First-principles data

compound	symmetry	system	method	remark	total magnetic moment per atom [Bohr magnetons per atom]
MnPd2O6	P-31m, #162	-	SCAN	-	0.33
(110)-oriented Pt3Ni5 surface	P4/mmm, #123	slab thickness = 7.5 Å	r2SCAN meta-GGA	-	0.71
TiTaO4	P2_1/c, #14	-	mTASK	-	0.17
KMnF3	-	(100) film, about 9 Å thick	HSE12	not the ground state	1.00